First-principles data

Calculations on the surface reaction HCOOH_ads → COOH_ads + H_ads on Rh(111) with 3.0 × 10¹⁴ cm⁻² of preadsorbed CH2CHCH2 (1.01 nm² cell) with rev-vdW-DF2 (remark: this method missed its lab check on clean surfaces' barriers; the clean surface's value is doubtful) yield an energy of the transition state less that on the clean surface, both relative to the gas of 0.01 eV.

Calculations on initially bare amorphous Al2O3, after adsorbing 5.4 HCl per nm² (1.11 nm² cell) with r2SCAN+rVV10 (remark: a rebuilt layer, which a real surface needn't reach; one patch of a glass that a learned potential made) yield a highest occupied level of the slab's upper half (relative to vacuum) of -7.97 eV and a lowest unoccupied level of the slab's upper half (relative to vacuum) of -4.08 eV.

Calculations on a Cl atom (bonded to Mo, and to Ti of the surface) of intact adsorbed MoO2Cl2 on bare anatase TiO2(101) (coverage 0.86 per nm²) with r2SCAN ΔSCF on r2SCAN+rVV10 geometries (remark: its lab check passed, but had no case like this; partly dissociated, with a bond stretched by over 18%) yield a core-level Cl 2p3/2 binding energy (from the vacuum level of the adsorbate-free surface, calibrated to one measured line) of 203.68 eV.

With r2SCAN+rVV10, we obtain for HNMe2 adsorbed on Co(0001), with a full layer of H in fcc hollows (coverage 1.19 per nm², intact) (remark: at best metastable, as a reacted form is lower in r2SCAN+rVV10) a net Bader charge on the adsorbate of 0.10 e, a work function change on adsorption of -1.06 eV and a magnitude of the adsorbate's Hirshfeld spin moment of 0.04 μB.

Calculations on the reaction tmeda* → CH3N(CH2)CH2CH2N(CH3)CH3* + H* on Si-terminated CoSi2(111) (tmeda: tetramethylethylenediamine) with rev-vdW-DF2 yield a C-H distance in the transition state (breaking bond) of 1.49 Å, a magnitude of the transition state's imaginary frequency (rigid slab) of 928 cm-1, a net Bader charge on the adsorbate in the transition state of -0.31 e and a zero-point correction to the forward barrier of -0.16 eV.

With GGA-PBEsol, we obtain for wurtzite Al0.67Sc0.33N with 25% Ga on the cation sublattice (stress-free, one quasi-random Al20Sc16Ga12N48 cell, single domain) (remark: not checked against measurements) a piezoelectric constant e33 of 2.27 C/m², a piezoelectric constant e31 of -0.69 C/m², a piezoelectric constant e15 of -0.27 C/m² and a piezoelectric constant e31,f of a clamped film of -2.11 C/m².

Calculations on isolated Ta atom on substrate-free 1T-ZrS2 single layer with a cross-layer S vacancy pair on nearest-neighbour top and bottom sites with rev-vdW-DF2 on r2SCAN+rVV10 geometries (remark: the same calculation in r2SCAN+rVV10 missed its lab check; includes a lasting relaxation of the sheet; the empty opening is metastable) yield an energy relative to the free atom (at the transition state for passing through) of -5.08 eV and an energy relative to an adatom on the pristine sheet (at the transition state for passing through) of 1.01 eV.

With HISS, we obtain for an O vacancy near the interface in Hf0.5Zr0.5O2/SiO2/Si(001) (2.3 Å into the amorphous SiO2 from interface 3, the second interface of SiO2 with Hf0.5Zr0.5O2, at a site bonded to 2 Si, Fermi level at the VBM of Si, against O2 molecules) (remark: one site in one model; not checked against measurements) a formation energy (charge 0) of 6.05 eV.

With HSE06 on r2SCAN geometries, we obtain for a Zn atom (bonded to 4 O; to 5 O without the defect; 3.98 Å from the defect) at an O vacancy holding one H (charge +1; as H on metal; the missing O was bonded to 1 Ga and 2 Zn; nearest metals Ga at 1.7 Å, Zn at 1.8 Å, Zn at 2.4 Å, Zn at 3.3 Å and Zn at 3.4 Å) in amorphous InGaZnO4 of low density (5.53 g/cm³) (remark: such values missed their lab check; a learned potential made the glass; the sign means little, as η is near 1) a quadrupole coupling C_Q of ⁶⁷Zn of 22.6 MHz.

Calculations on Mo(321) with adsorbed Al(CH3)3Br with r2SCAN+rVV10//rev-vdW-DF2 (remark: the same calculation in rev-vdW-DF2 missed its lab check; some starts fell apart, so it may be short-lived) yield a formation energy (against Al(s), HBr(g), CH4(g) and H2(g)) of -1.82 eV.

With optB88-vdW//rev-vdW-DF2, we obtain for bond scission in SiHF* yielding SiF* + H* on hexagonal MoSi2(10-11) terminated by Si atoms (remark: the same calculation in rev-vdW-DF2 missed its lab check; an earlier saddle may be higher; no saddle was found on the path) an energy of the proposed path's top above the adsorbed reactant of 0.22 eV.

Calculations on the gas-phase dissociative electron attachment e⁻ + n-C3F7OCH3 → n-C3F7 + OCH3⁻ (parent molecule: heptafluoropropyl methyl ether) with PBE0-D3(BJ)//ωB97X-D3(BJ) (remark: not checked against measurements) yield a thermochemical threshold energy at 0 K of 2.61 eV.

With HSE, we obtain for a Sb_Zr center in monoclinic ZrO2 (P21/c, no. 14) (charge 0, spin 1/2, about C1 symmetry, nucleus: O with 3 Zr at 2.16 to 2.28 Å and 1 Sb at 2.23 Å, 2.23 Å from the atom with the most spin) (remark: this charge is never the stable one) a principal ¹⁷O hyperfine value (smallest in size) of -34.4 MHz, a principal ¹⁷O hyperfine value (middle in size) of -34.6 MHz, a principal ¹⁷O hyperfine value (largest in size) of -77.5 MHz and a core-polarization part of the isotropic ¹⁷O hyperfine coupling of 11.5 MHz.

Calculations on Cu/Cu(111), single adatom at an A-type step with alternating Cu and Al edge atoms with r2SCAN+rVV10 (remark: this method missed its lab check on barriers; the added element's arrangement is assumed) yield a hopping barrier on the upper terrace of 0.061 eV, a hopping barrier along the step's foot of 0.391 eV, a barrier for descending the step by a hop, from its upper edge of 0.455 eV, a Ehrlich-Schwoebel barrier by a hop (descent saddle less terrace saddle) of 0.373 eV, a barrier for descending the step by exchange, from its upper edge of 0.262 eV and a Ehrlich-Schwoebel barrier by exchange (descent saddle less terrace saddle) of 0.181 eV.

Calculations on splitting of chemisorbed SiFI3 into adsorbed SiI3 and a fluorine adatom on Si-terminated C54-type TiSi2(111) with RPBE//rev-vdW-DF2 (remark: not checked against measurements) yield a reaction energy (each species adsorbed separately) of -0.65 eV.

With RPBE, we obtain for the fcc Cu(111) / Si-terminated fluorite CoSi2(111) junction (listed from the bottom up, matched at 9:4 surface cells, strained by up to 0.5%, close-packed rows parallel) (remark: the same calculation in r2SCAN missed its lab check; an idealized interface) a work of adhesion (between the lower Cu and the upper CoSi2) of 1.95 J/m².